Simulation summary

non-crystalline In–Ga–Zn oxide with [In]:[Ga]:[Zn] = 2:3:1, Ga atom (with a share of the trapped electrons; neighbours O at 1.86, 1.87 and 1.93 Å; nearest metal Ga at 2.47 Å; 1.64 Å from the defect) at an O vacancy holding one H (charge -1; as H on metal; the missing O was bonded to 1 In, 2 Ga and 1 Zn; nearest metals Ga at 1.6 Å, Ga at 1.8 Å, Zn at 2.5 Å, In at 2.8 Å and Ga at 3.3 Å); HSE06 ΔSCF on r²SCAN geometries (remark: not checked against measurements; a learned potential made the glass; metals trap two of the electrons, and in HSE06 such forms are almost never as stable as charge +1; without the cell's charged background, about 0.2 eV higher per unit of positive charge); Ga 2p core-level binding energy shift relative to the Ga average in the defect-free film -0.18 eV
a-GaZnO (Ga:Zn = 2:1), Ga atom (with a share of the trapped electrons; neighbours O at 1.85, 1.89 and 1.91 Å; nearest metal Ga at 2.44 Å; 1.5 Å from the defect) at an O vacancy (charge 0; the missing O was bonded to 2 Ga and 1 Zn; nearest metals Ga at 1.2 Å, Ga at 1.5 Å, Zn at 2.7 Å, Ga at 3.5 Å and Zn at 3.6 Å); HSE06 ΔSCF on r²SCAN geometries (remark: not checked against measurements; a learned potential made the glass; includes a lasting rearrangement of the glass); Ga 2p core-level binding energy shift relative to the Ga average in the defect-free film -0.32 eV
a-InGaO (In:Ga = 1:1), Ga atom (with a share of the trapped electrons; neighbours O at 1.89, 1.89 and 1.96 Å; nearest metal Ga at 2.66 Å; 1.53 Å from the defect) at an O vacancy (charge 0; the missing O was bonded to 3 Ga; nearest metals Ga at 1.5 Å, Ga at 1.6 Å, Ga at 2.4 Å, In at 3.4 Å and Ga at 3.4 Å); LAK ΔSCF on r²SCAN geometries (remark: not checked against measurements; a learned potential made the glass); Ga 2p core-level binding energy shift relative to the Ga average in the defect-free film -0.43 eV
amorphous In-Ga-Zn oxide (In:Ga:Zn = 3:1:1), Ga atom (with a share of the trapped electrons; neighbours O at 1.86, 1.90 and 1.92 Å; nearest metal In at 2.66 Å; 1.82 Å from the defect) at an O vacancy (charge 0; the missing O was bonded to 2 In and 1 Ga; nearest metals In at 1.4 Å, Ga at 1.8 Å, In at 2.9 Å, In at 3.3 Å and Zn at 3.5 Å); LAK ΔSCF on r²SCAN geometries (remark: not checked against measurements; a learned potential made the glass; includes a lasting rearrangement of the glass); Ga 2p core-level binding energy shift relative to the Ga average in the defect-free film -0.04 eV
Al$_{2}$SiO$_{5}$/GaN(0001) interface, Ga atom (bonded to 3 N at 1.91 to 1.94 Å and 1 Cl at 2.19 Å; bonded to the added Cl; 1.1 Å into the GaN from the interface at the Ga face (0001) of GaN) at a Ga dangling bond (backed by three N) with added Cl (charge 0; 0.1 Å into the GaN from the interface at the Ga face (0001) of GaN) in a stack; PBEsol ΔSCF on HSE06 geometries (remark: atoms' shifts narrowly missed their lab check; one small model of the interface; includes a wider rearrangement of the stack); E$_{B}$(Ga 2p) − ⟨E$_{B}$⟩(Ga 2p inside defect-free GaN) 0.47 eV; gallium 2p chemical shift excluding final-state screening, referred to the average photoemission line inside the GaN without the defect 0.39 eV; Ga 2p final-state shift vs. the average peak position in the interior of the pristine GaN 0.08 eV
amorphous Ga$_{2}$O$_{3}$, Ga atom (neighbours O at 1.81, 1.82 and 1.83 Å; H at 1.68 Å; nearest metal Ga at 2.96 Å; 1.68 Å from the defect) at an O vacancy holding one H (charge +1; as H on metal; the missing O was bonded to 3 Ga; nearest metals Ga at 1.9 Å, Ga at 1.9 Å, Ga at 2.2 Å, Ga at 3.2 Å and Ga at 3.4 Å); LAK ΔSCF on r²SCAN geometries (remark: not checked against measurements; a learned potential made the glass; without the cell's charged background, about 0.2 eV higher per unit of positive charge); Ga 2p core-level binding energy shift relative to the Ga average in the defect-free film 0.15 eV
amorphous Ga-Zn oxide (Ga:Zn = 5:1), Ga atom (neighbours O at 1.83, 1.86 and 1.88 Å; H at 1.56 Å; nearest metal Ga at 3.19 Å; 1.56 Å from the defect) at an O vacancy holding one H (charge +1; as H on metal; the missing O was bonded to 3 Ga; nearest metals Ga at 1.7 Å, Ga at 2.3 Å, Ga at 2.5 Å, Ga at 2.9 Å and Ga at 3.3 Å); LAK ΔSCF on r²SCAN geometries (remark: not checked against measurements; a learned potential made the glass; without the cell's charged background, about 0.2 eV higher per unit of positive charge); Ga 2p core-level binding energy shift relative to the Ga average in the defect-free film -0.69 eV
non-crystalline In–Ga–Zn oxide with [In]:[Ga]:[Zn] = 1:1:2, Ga atom (with a share of the trapped electrons; neighbours O at 1.85, 2.00 and 2.00 Å; nearest metal In at 2.67 Å; 3.93 Å from the defect) at interstitial H (charge -1; as a hydroxyl; nearest metals Zn at 2.5 Å, Zn at 2.6 Å, Zn at 2.6 Å, Zn at 2.6 Å and In at 2.7 Å); r²SCAN ΔSCF (remark: not checked against measurements; a learned potential made the glass; it may ionize in a larger cell; metals trap two of the electrons, and in HSE06 such forms are almost never as stable as charge +1; includes a lasting rearrangement of the glass; without the cell's charged background, about 0.2 eV higher per unit of positive charge); Ga 2p core-level binding energy shift relative to the Ga average in the defect-free film -0.58 eV